Calculated properties

[r²SCAN] CeO2 (No. 225), C1 (fluorite) structure, fully relaxed tensile deformation in the [110] direction: lateral strain ε_lat parallel to [001] at 1% axial extension = -0.1 %, lateral strain ε_lat parallel to [001] at 2.5% axial extension = -0.3 %, lateral strain ε_lat parallel to [001] at 5% axial extension = -0.6 %, lateral strain ε_lat parallel to [001] at 7.5% axial extension = -0.8 %, lateral strain ε_lat parallel to [001] at 10% axial extension = -1.0 %, lateral strain ε_lat parallel to [001] at 12.5% axial extension = -1.2 %